Relaxed structures from a DFT study of interstitial O near the interface of amorphous HfO2 on amorphous InGaZnO4

They can include metastable forms and reference structures, such as a clean host or a free molecule. Learned potentials proposed many of the starting structures, and made any amorphous part.

A periodic cell (Ga20Hf40In20O161Zn20, charge +2), relaxed in r2SCAN:
261
Lattice="11 0 0 0 11 0 0 0 26.3517" pbc="T T T"
O 7.857 1.033 0.086
O 6.041 8.408 0.109
In 1.712 9.319 0.237
O 4.381 5.717 0.425
O 5.178 0.104 0.466
Ga 0.879 4.352 0.712
O 3.429 8.272 0.664
O 10.376 5.592 0.849
In 9.526 2.177 0.876
Zn 5.212 2.053 0.981
O 0.188 7.976 1.133
Zn 6.909 7.414 1.543
O 7.602 9.809 1.555
O 7.155 5.378 1.659
In 4.85 9.568 1.809
In 9.699 9.602 1.83
In 1.884 1.061 1.9
O 0.763 10.3 1.881
Zn 7.241 0.623 2.038
O 0.77 2.867 1.993
O 1.825 5.395 1.999
O 3.656 2.177 2.194
Ga 8.986 5.487 2.152
In 3.622 6.602 2.192
O 8.73 7.436 2.186
O 6.625 2.431 2.338
Ga 0.648 6.81 2.498
O 9.233 0.874 2.65
O 9.221 3.661 2.613
O 5.335 7.74 2.776
O 3.244 10.473 2.849
Zn 2.931 3.786 2.915
Zn 6.198 4.214 2.953
O 1.988 7.861 3.146
O 5.879 10.904 3.383
O 4.497 4.884 3.482
O 10.405 5.963 3.606
Ga 1.684 9.655 3.591
Zn 4.26 0.983 3.7
In 0.076 3.873 3.778
Zn 8.183 2.445 3.861
O 10.194 9.288 3.918
O 1.23 0.615 4.101
In 8.976 7.602 4.359
O 7.562 5.944 4.469
In 10.189 0.362 4.599
O 1.955 3.993 4.599
In 5.702 7.15 4.756
Ga 6.831 10.372 4.846
O 6.771 3.237 5.017
O 3.606 6.787 4.977
O 7.203 8.622 4.967
O 10.154 2.659 5.176
O 8.172 0.648 5.258
O 3.744 1.805 5.372
O 2.051 9.456 5.472
In 3.606 4.768 5.589
Ga 7.219 4.795 5.875
In 2.039 0.721 6.104
Zn 5.442 2.136 6.073
Ga 2.951 7.989 6.148
O 5.951 0.062 6.329
O 5.595 5.568 6.33
O 9.626 7.194 6.377
O 0 10.905 6.525
O 4.709 8.43 6.751
Zn 0.487 9 6.847
Ga 10.612 3.062 6.925
O 9.611 8.486 7.048
Ga 7.746 0.976 7.1
O 8.241 4.807 7.408
O 1.705 7.453 7.38
O 0.016 4.766 7.469
Ga 4.863 10.112 7.481
O 1.019 2.011 7.619
O 3.227 4.538 7.624
O 6.434 2.208 7.729
Zn 5.548 6.925 7.744
O 3.15 10.767 7.718
O 9.181 2.187 7.768
Ga 9.632 5.968 7.752
Zn 1.678 5.637 8.128
O 8.446 10.699 8.209
In 10.408 0.472 8.502
O 7.229 7.18 8.671
O 0.62 9.627 8.888
In 7.761 3.437 8.963
O 5.755 10.363 9.055
Zn 2.004 2.348 9.193
In 7.639 9.107 9.187
Ga 4.169 4.544 9.304
O 4.512 6.45 9.3
Ga 2.398 10.065 9.289
Zn 5.488 1.38 9.418
O 10.243 6.666 9.367
O 3.933 2.676 9.553
O 6.075 4.466 10.045
O 3.625 8.914 10.004
O 2.385 5.417 10.132
Ga 10.903 8.361 10.053
O 2.149 0.519 10.317
O 7.135 1.945 10.308
O 10.091 1.009 10.467
O 9.003 3.982 10.591
In 6.336 6.57 10.57
Ga 3.142 7.155 10.563
O 9.282 9.045 10.601
Ga 9.625 5.697 10.838
O 1.343 2.791 10.976
O 6.519 8.731 11.049
Ga 4.981 9.824 11.005
O 1.379 7.904 11.073
O 5.045 0.658 11.258
In 8.294 0.616 11.35
Zn 0.651 0.616 11.595
In 3.388 1.856 11.584
Zn 6.745 3.332 11.736
Ga 1.712 4.435 11.679
O 8.175 6.442 11.653
O 10.993 5.205 11.939
O 4.545 6.795 11.926
O 3.526 3.943 12.114
In 9.854 3.202 12.433
In 8.586 8.45 12.559
O 0.259 9.943 12.56
O 4.339 9.522 12.761
O 7.926 2.152 12.884
Ga 4.471 5.244 12.903
Ga 1.036 8.318 12.964
O 8.034 10.486 13.02
O 10.789 1.559 13.221
O 6.194 4.545 13.16
O 2.658 1.012 13.331
O 2.006 6.686 13.441
O 10.379 7.476 13.373
Zn 5.526 8.249 13.429
O 1.216 3.926 13.605
Zn 7.77 5.796 13.739
O 7.212 7.631 13.86
O 9.388 4.58 13.99
Zn 10.295 10.713 13.974
Hf 0.213 5.711 14.139
Zn 3.281 10.31 14.143
Hf 1.44 2.127 14.469
Hf 7.426 0.962 14.619
O 4.247 5.501 14.73
O 1.868 8.863 14.71
O 5.658 2.251 15.054
Hf 2.984 7.122 15.258
O 4.72 8.207 15.254
Hf 5.672 4.227 15.398
O 8.977 10.876 15.383
O 0.681 0.31 15.521
O 8.432 2.35 15.72
O 7.34 5.208 15.694
O 6.095 10.831 15.722
O 2.891 2.612 15.849
O 1.638 5.657 15.828
O 0.103 2.791 15.934
O 10.185 6.012 15.916
O 3.371 10.71 16.055
Hf 9.189 4.256 16.2
Hf 4.518 1.26 16.507
Hf 10.008 1.154 16.573
Hf 5.833 9.036 16.739
Hf 1.31 9.732 16.71
O 7.509 8.056 16.922
O 2.402 7.86 17.12
O 10.803 8.263 17.124
O 5.378 4.26 17.331
Hf 0.591 6.412 17.444
Hf 1.767 3.355 17.477
O 10.883 4.338 17.649
O 10.48 10.604 17.831
O 5.063 7.397 17.853
O 5.836 1.45 18.038
O 8.304 4.614 17.968
Hf 6.764 6.099 18.121
Hf 9.041 8.762 18.132
O 9.339 1.992 18.297
O 3.468 2.27 18.264
O 2.257 10.266 18.343
O 2.112 5.145 18.549
O 5.12 9.895 18.517
O 7.965 10.414 18.566
O 1.028 1.986 18.664
Hf 3.534 8.497 18.993
Hf 5.213 3.214 19.143
O 8.115 7.181 19.182
Hf 9.83 3.792 19.309
O 10.586 6.116 19.318
Hf 9.658 0.436 19.64
Hf 6.309 0.237 19.749
Hf 2.549 0.843 19.677
O 5.84 5.297 19.68
O 1.659 7.769 19.673
O 9.971 8.903 19.979
O 6.837 2.496 20.155
O 4.553 1.261 20.372
Hf 1.387 5.76 20.369
O 8.633 4.79 20.547
O 0.498 0.166 20.611
O 4.268 7.593 20.636
O 2.984 9.917 20.607
O 0.43 4.029 20.727
O 9.674 2.215 20.768
O 4.156 3.828 20.773
O 8.101 0.168 20.931
Hf 9.258 6.709 20.9
Hf 0.793 9.117 21.025
O 2.264 1.988 21.387
O 5.971 9.918 21.442
Hf 4.676 5.716 21.564
Hf 7.54 3.53 21.72
O 0.163 7.024 21.746
Hf 0.372 2.238 21.871
O 7.884 7.825 21.853
O 2.554 5.939 21.98
Hf 4.169 9.217 22.238
Hf 4.117 2.33 22.304
O 6.51 5.194 22.279
Hf 7.896 9.773 22.394
O 2.067 8.69 22.603
O 10.045 9.551 22.58
O 4.023 0.222 22.83
O 6.159 2.412 22.875
O 8.959 5.653 22.868
O 5.075 7.377 23.084
O 4.144 4.281 23.189
O 8.706 2.9 23.256
Hf 1.518 6.958 23.438
O 0.596 0.812 23.46
O 0.402 3.397 23.52
Hf 7.25 6.716 23.548
O 8.498 0.124 24.032
O 7.25 8.755 24.119
O 3.256 2.12 24.293
Hf 9.693 4.418 24.344
Hf 10.393 10.417 24.373
O 3.95 9.265 24.502
O 6.106 0.3 24.563
Hf 7.304 1.982 24.555
O 0.082 6.031 24.598
O 2.943 6.327 24.7
Hf 4.108 0.239 24.861
O 5.87 5.83 24.875
O 0.59 8.637 24.894
Hf 1.193 2.063 25.003
Hf 3.985 4.345 25.147
O 8.464 6.34 25.268
Hf 4.56 7.42 25.293
O 8.248 3.571 25.625
O 5.566 3.074 25.715
Hf 7.253 10.018 25.775
O 10.78 0.806 25.938
O 10.752 3.344 25.922
Hf 10.132 7.272 25.872
O 9.281 9.265 25.93
O 2.262 3.689 26.012
O 2.371 0.385 26.117
Zn 6.823 4.777 26.213

A periodic cell (Ga20Hf40In20O161Zn20, charge -1, net moment 1 μB), relaxed in r2SCAN:
261
Lattice="11 0 0 0 11 0 0 0 26.3517" pbc="T T T"
O 7.901 1.083 0.093
O 6.05 8.421 0.121
In 1.685 9.35 0.285
O 4.341 5.74 0.414
O 5.13 0.111 0.496
Ga 0.819 4.347 0.718
O 3.416 8.318 0.684
O 10.321 5.591 0.848
Zn 5.205 2.048 1.033
In 9.61 2.096 0.973
O 0.177 7.991 1.168
O 7.655 9.818 1.507
Zn 6.916 7.51 1.645
O 7.14 5.428 1.699
In 4.795 9.618 1.894
In 9.699 9.575 1.924
In 1.93 1.052 1.999
O 0.708 2.808 1.977
O 1.782 5.4 1.971
O 0.767 10.327 1.958
Zn 7.269 0.617 2.064
Ga 8.96 5.526 2.212
In 3.593 6.601 2.181
O 3.664 2.183 2.295
O 8.745 7.48 2.263
O 6.627 2.437 2.353
Ga 0.637 6.811 2.543
O 9.188 3.659 2.638
O 9.261 0.82 2.705
O 5.262 7.752 2.783
Zn 2.926 3.817 2.955
Zn 6.195 4.223 2.995
O 3.204 10.506 3.027
O 1.981 7.867 3.174
O 5.943 10.891 3.307
O 4.482 4.944 3.451
O 10.383 5.958 3.62
Ga 1.586 9.637 3.709
Zn 4.37 0.999 3.836
In 0.013 3.849 3.786
Zn 8.142 2.415 3.915
O 10.292 9.298 3.983
O 1.185 0.638 4.303
O 1.861 4.111 4.549
O 7.583 6.001 4.504
In 9.005 7.629 4.525
O 7.142 8.63 4.694
In 10.108 0.354 4.755
In 5.628 7.161 4.774
O 6.751 3.348 4.963
Ga 6.71 10.368 5.012
O 3.534 6.726 5.093
O 10.126 2.621 5.199
O 8.012 0.758 5.263
O 3.751 2.343 5.384
In 3.595 4.644 5.615
O 1.864 9.415 5.591
O 5.093 0.153 5.701
Ga 7.234 4.853 5.886
Zn 5.56 2.14 6.029
In 2.312 0.83 6.072
Ga 2.88 7.981 6.233
O 5.585 5.552 6.351
O 9.843 7.495 6.465
O 4.666 8.448 6.727
O 10.269 10.655 6.74
Zn 0.233 8.888 6.819
Ga 10.627 3.019 6.933
O 7.01 10.079 7.006
Ga 7.937 0.741 7.254
Ga 5.024 10.184 7.328
O 0.081 4.73 7.391
O 8.341 4.843 7.352
O 1.718 7.46 7.548
O 1.027 1.857 7.565
Ga 9.764 6.058 7.558
O 6.529 2.013 7.674
O 3.195 4.468 7.666
Zn 5.498 6.966 7.712
O 3.2 10.788 7.662
O 9.246 2.155 7.832
Zn 1.695 5.625 8.159
O 7.2 7.208 8.61
In 10.496 0.491 8.699
In 7.758 3.436 8.879
O 0.627 9.611 8.868
O 8.418 0.002 9.01
In 7.522 9.167 9.032
Zn 2.088 2.297 9.126
O 5.539 10.431 9.11
Ga 2.443 10.034 9.182
Ga 4.199 4.549 9.284
O 4.49 6.473 9.273
O 10.325 6.612 9.287
Zn 5.505 1.373 9.398
O 3.988 2.657 9.541
O 6.085 4.514 9.93
Ga 10.949 8.294 10.021
O 3.584 8.9 10.042
O 2.429 5.383 10.16
O 2.197 0.483 10.252
O 7.069 2.065 10.327
O 9.037 3.957 10.488
In 6.358 6.595 10.502
O 9.318 8.928 10.529
Ga 3.147 7.14 10.55
O 10.192 1.19 10.668
Ga 9.667 5.656 10.744
O 1.449 2.757 10.936
O 6.531 8.756 10.98
Ga 4.967 9.836 10.976
O 1.382 7.832 11.082
In 8.256 0.573 11.154
O 5.137 0.663 11.385
In 3.45 1.845 11.557
O 8.2 6.374 11.583
Zn 0.79 0.603 11.658
Zn 6.74 3.328 11.742
Ga 1.761 4.397 11.673
O 0.01 5.128 11.889
O 4.578 6.785 11.904
O 3.59 3.913 12.122
In 9.868 3.088 12.285
In 8.587 8.408 12.441
O 0.337 9.936 12.561
O 4.349 9.505 12.745
O 7.94 2.107 12.849
Ga 4.505 5.246 12.883
O 8.179 10.488 12.918
Ga 1.047 8.289 12.952
O 6.221 4.53 13.141
O 2.639 0.982 13.278
O 10.816 1.572 13.303
O 10.397 7.431 13.329
O 2.032 6.67 13.438
Zn 5.543 8.225 13.414
O 1.302 3.917 13.587
Zn 7.834 5.76 13.659
O 7.245 7.596 13.775
Zn 10.174 10.717 13.813
O 9.434 4.511 13.932
Hf 0.226 5.665 14.083
Zn 3.293 10.296 14.127
Hf 1.468 2.116 14.463
Hf 7.457 0.973 14.563
O 4.28 5.497 14.716
O 1.885 8.844 14.718
O 5.687 2.248 15.048
Hf 2.998 7.108 15.254
O 4.731 8.192 15.251
O 8.992 10.869 15.342
Hf 5.702 4.224 15.383
O 0.734 0.318 15.553
O 7.382 5.182 15.624
O 8.459 2.336 15.686
O 6.129 10.826 15.698
O 1.666 5.629 15.825
O 2.931 2.594 15.853
O 0.141 2.795 15.935
O 10.213 5.988 15.869
O 3.419 10.697 16.041
Hf 9.208 4.242 16.157
Hf 10.039 1.133 16.526
Hf 4.559 1.25 16.509
Hf 5.831 9.041 16.723
Hf 1.323 9.724 16.697
O 7.515 8.066 16.901
O 2.414 7.843 17.124
O 10.807 8.249 17.107
O 5.424 4.277 17.325
Hf 0.598 6.397 17.413
Hf 1.783 3.347 17.468
O 10.896 4.339 17.642
O 10.481 10.591 17.808
O 8.317 4.615 17.926
O 5.085 7.4 17.872
O 5.872 1.471 18.039
Hf 6.74 6.101 18.131
Hf 9.043 8.758 18.114
O 9.357 1.98 18.259
O 3.488 2.28 18.27
O 2.267 10.273 18.333
O 5.12 9.915 18.502
O 2.116 5.142 18.55
O 7.971 10.408 18.555
O 1.044 1.99 18.666
Hf 3.553 8.502 18.994
Hf 5.229 3.217 19.153
O 8.112 7.188 19.175
Hf 9.824 3.779 19.276
O 10.59 6.136 19.299
Hf 9.671 0.431 19.616
Hf 6.315 0.244 19.736
Hf 2.562 0.849 19.677
O 5.83 5.303 19.683
O 1.671 7.782 19.683
O 9.975 8.917 19.963
O 6.851 2.523 20.179
O 4.568 1.273 20.376
Hf 1.379 5.772 20.359
O 8.622 4.786 20.503
O 0.51 0.162 20.597
O 4.267 7.596 20.638
O 3.003 9.931 20.608
O 9.7 2.207 20.733
O 0.414 4.046 20.726
O 4.165 3.828 20.788
O 8.114 0.17 20.914
Hf 9.254 6.694 20.882
Hf 0.79 9.123 21.023
O 2.264 1.992 21.394
O 5.985 9.92 21.435
Hf 4.66 5.726 21.58
Hf 7.556 3.564 21.747
O 0.149 7.026 21.741
Hf 0.37 2.255 21.879
O 7.912 7.824 21.858
O 2.539 5.942 21.978
Hf 4.123 2.334 22.325
O 6.494 5.211 22.275
Hf 4.178 9.238 22.253
Hf 7.902 9.776 22.381
O 2.067 8.699 22.6
O 10.063 9.551 22.57
O 4.044 0.236 22.85
O 8.927 5.595 22.835
O 6.171 2.444 22.896
O 5.07 7.394 23.08
O 8.758 2.854 23.229
O 4.132 4.286 23.212
Hf 1.515 6.971 23.445
O 0.588 0.821 23.461
O 0.415 3.406 23.532
Hf 7.23 6.726 23.556
O 8.497 0.118 24.021
O 7.216 8.779 24.098
O 3.233 2.116 24.305
Hf 9.673 4.431 24.337
Hf 10.39 10.404 24.376
O 3.959 9.282 24.505
O 6.107 0.338 24.613
Hf 7.336 1.995 24.564
O 0.077 6.035 24.596
O 2.939 6.359 24.691
Hf 4.109 0.25 24.896
O 5.875 5.864 24.888
O 0.61 8.639 24.911
Hf 1.182 2.055 25.018
Hf 3.955 4.364 25.177
O 8.481 6.407 25.219
Hf 4.569 7.44 25.324
O 8.147 3.676 25.504
O 5.505 3.1 25.775
Hf 7.265 10.019 25.779
O 10.801 0.76 25.942
O 10.684 3.311 25.931
Hf 10.136 7.282 25.882
O 9.284 9.252 25.887
O 2.211 3.706 26.011
O 2.377 0.403 26.165
Zn 6.76 4.805 26.272

A periodic cell (Ga20Hf40In20O161Zn20, charge -2), relaxed in r2SCAN:
261
Lattice="11 0 0 0 11 0 0 0 26.3517" pbc="T T T"
O 7.853 1.033 0.031
O 6.051 8.374 0.106
In 1.698 9.313 0.256
O 5.131 0.06 0.47
O 4.327 5.73 0.458
Ga 0.846 4.345 0.731
O 3.423 8.282 0.691
In 9.46 2.199 0.906
O 10.35 5.607 0.9
Zn 5.198 2.014 1.002
O 0.2 7.972 1.106
O 7.566 9.813 1.536
O 7.146 5.444 1.715
Zn 6.934 7.524 1.675
O 0.671 10.326 1.827
In 1.828 1.057 1.935
In 4.788 9.59 1.891
In 9.627 9.581 1.875
O 0.72 2.864 1.995
O 1.814 5.372 2
Zn 7.226 0.615 2.109
O 3.622 2.138 2.197
O 6.664 2.467 2.232
O 8.786 7.492 2.248
Ga 8.956 5.553 2.271
In 3.63 6.581 2.316
Ga 0.627 6.778 2.464
O 9.216 0.892 2.664
O 9.205 3.701 2.663
O 5.324 7.778 2.829
Zn 2.907 3.743 2.939
Zn 6.163 4.193 2.929
O 3.115 10.456 2.856
O 1.944 7.86 3.109
O 5.8 10.948 3.437
O 4.457 4.825 3.452
Ga 1.468 9.632 3.559
O 10.431 5.978 3.657
Zn 4.141 0.931 3.765
In 0.072 3.876 3.819
Zn 8.151 2.456 3.873
O 10.313 9.332 3.908
O 1.17 0.689 4.112
O 7.633 6.089 4.502
O 1.954 4.012 4.616
In 9.125 7.641 4.575
In 10.159 0.419 4.659
O 7.36 8.784 4.774
O 6.682 3.306 4.904
O 3.585 6.758 4.889
In 5.721 7.434 4.905
Ga 6.78 10.466 4.911
O 10.15 2.702 5.231
O 8.163 0.748 5.277
O 3.692 1.768 5.422
O 1.762 9.42 5.4
In 3.627 4.82 5.588
Ga 7.228 4.828 5.77
O 4.535 8.986 5.847
Ga 2.917 8.097 5.933
In 2.001 0.586 6.126
Zn 5.397 2.156 6.098
O 5.639 5.656 6.303
O 6.043 0.19 6.447
O 9.808 7.589 6.591
O 10.883 10.791 6.568
Zn 0.347 8.813 6.845
Ga 10.579 3.161 6.984
Ga 7.725 1.018 7.178
O 8.346 4.772 7.215
O 1.89 7.523 7.361
Ga 5.025 9.926 7.447
O 10.948 4.874 7.52
O 0.988 1.99 7.615
O 3.216 4.584 7.617
O 6.324 8.574 7.595
O 3.186 10.605 7.615
O 6.471 2.396 7.675
O 9.201 2.192 7.811
Ga 9.496 6.204 7.776
Zn 5.993 6.74 7.855
Zn 1.639 5.723 8.037
O 8.414 10.737 8.348
In 10.416 0.477 8.512
In 7.81 3.557 8.921
O 7.823 6.747 8.883
O 0.64 9.606 8.885
In 7.681 8.944 9.095
Zn 2.046 2.311 9.153
Ga 2.467 10.013 9.199
O 5.518 10.607 9.159
Ga 4.168 4.594 9.286
O 4.718 6.435 9.291
Zn 5.504 1.506 9.373
O 10.519 6.714 9.387
O 3.942 2.729 9.54
O 3.685 8.887 9.977
O 6.116 4.412 10.132
Ga 0.01 8.392 10.137
O 7.242 1.969 10.2
O 2.516 5.448 10.163
O 2.253 0.477 10.274
O 10.143 1.002 10.506
O 9.188 4.007 10.458
Ga 3.26 7.179 10.575
O 9.326 9.021 10.592
In 6.457 6.486 10.67
Ga 9.761 5.723 10.757
O 6.558 8.703 10.924
O 1.407 2.761 10.962
Ga 5.047 9.952 10.95
O 1.489 7.924 11.15
In 8.265 0.527 11.202
O 5.243 0.814 11.496
Zn 0.739 0.607 11.57
In 3.461 1.822 11.571
Zn 6.608 3.135 11.72
Ga 1.779 4.41 11.658
O 8.317 6.364 11.712
O 0.079 5.192 11.936
O 4.623 6.746 11.946
O 3.559 3.896 12.162
In 9.825 3.159 12.317
In 8.637 8.407 12.535
O 0.318 9.944 12.552
O 4.347 9.491 12.666
O 7.929 2.097 12.829
Ga 4.51 5.204 12.916
Ga 1.101 8.322 12.993
O 8.136 10.469 12.961
O 10.798 1.582 13.215
O 6.22 4.468 13.167
O 2.638 0.981 13.303
O 10.446 7.468 13.385
Zn 5.531 8.239 13.386
O 2.064 6.661 13.483
O 1.291 3.911 13.623
Zn 7.823 5.744 13.687
O 7.222 7.588 13.787
Zn 10.224 10.741 13.855
O 9.45 4.519 13.96
Hf 0.264 5.671 14.111
Zn 3.363 10.299 14.087
Hf 1.442 2.104 14.443
Hf 7.43 0.948 14.56
O 1.91 8.846 14.726
O 4.296 5.476 14.752
O 5.664 2.225 15.051
Hf 3.024 7.092 15.276
O 4.731 8.199 15.252
O 8.972 10.863 15.342
Hf 5.727 4.202 15.383
O 0.678 0.294 15.518
O 7.394 5.182 15.648
O 8.429 2.33 15.685
O 6.113 10.807 15.697
O 2.891 2.572 15.855
O 0.104 2.772 15.934
O 1.677 5.614 15.859
O 10.221 5.982 15.893
O 3.392 10.695 16.018
Hf 9.222 4.23 16.169
Hf 10.005 1.123 16.54
Hf 4.53 1.242 16.502
Hf 5.836 9.019 16.726
Hf 1.329 9.72 16.676
O 7.521 8.046 16.898
O 2.414 7.84 17.133
O 10.813 8.246 17.11
O 5.43 4.253 17.329
Hf 0.601 6.394 17.435
Hf 1.769 3.338 17.466
O 10.891 4.323 17.653
O 10.467 10.584 17.81
O 8.32 4.596 17.94
O 5.085 7.374 17.867
O 5.843 1.443 18.032
Hf 6.737 6.076 18.135
Hf 9.04 8.739 18.116
O 9.337 1.968 18.276
O 3.472 2.275 18.266
O 2.264 10.267 18.317
O 5.108 9.886 18.502
O 7.957 10.386 18.545
O 2.111 5.13 18.566
O 1.03 1.97 18.655
Hf 3.539 8.483 18.992
Hf 5.212 3.197 19.149
O 8.105 7.169 19.179
Hf 9.811 3.769 19.29
O 10.574 6.117 19.31
Hf 9.654 0.411 19.622
Hf 6.294 0.223 19.734
Hf 2.548 0.831 19.67
O 5.831 5.276 19.69
O 1.648 7.765 19.676
O 9.963 8.91 19.963
O 6.837 2.49 20.156
O 4.548 1.25 20.367
Hf 1.366 5.759 20.372
O 8.614 4.766 20.531
O 0.498 0.148 20.591
O 4.246 7.567 20.636
O 2.985 9.905 20.597
O 0.407 4.026 20.721
O 9.675 2.189 20.755
O 4.159 3.811 20.792
O 8.091 0.149 20.904
Hf 9.237 6.68 20.904
Hf 0.773 9.109 21.03
O 2.25 1.981 21.375
O 5.962 9.902 21.432
Hf 4.646 5.705 21.595
Hf 7.513 3.531 21.738
O 0.138 7.015 21.746
Hf 0.362 2.232 21.871
O 7.88 7.809 21.851
O 2.524 5.925 21.99
Hf 4.099 2.315 22.327
O 6.485 5.186 22.286
Hf 4.162 9.205 22.253
Hf 7.884 9.764 22.385
O 2.058 8.677 22.595
O 10.049 9.543 22.561
O 4.003 0.199 22.836
O 6.13 2.401 22.858
O 8.928 5.632 22.855
O 5.071 7.366 23.078
O 4.119 4.272 23.22
O 8.667 2.899 23.274
O 0.573 0.808 23.443
O 0.363 3.393 23.516
Hf 1.498 6.961 23.464
Hf 7.208 6.717 23.563
O 8.475 0.106 23.985
O 7.228 8.754 24.105
O 3.211 2.09 24.28
Hf 9.649 4.426 24.361
Hf 10.355 10.417 24.377
O 3.931 9.244 24.508
O 6.072 0.302 24.573
Hf 7.26 1.989 24.592
O 0.054 6.027 24.609
O 2.923 6.336 24.697
Hf 4.074 0.221 24.875
O 5.851 5.822 24.9
O 0.573 8.629 24.885
Hf 1.157 2.058 25.007
Hf 3.977 4.357 25.193
O 8.452 6.321 25.256
Hf 4.547 7.413 25.376
O 8.199 3.598 25.635
O 5.523 3.044 25.71
Hf 7.216 10.016 25.798
O 10.735 0.818 25.9
O 10.708 3.351 25.932
Hf 10.108 7.277 25.889
O 9.253 9.251 25.908
O 2.226 3.686 26.003
O 2.329 0.381 26.108
Zn 6.839 4.852 26.272
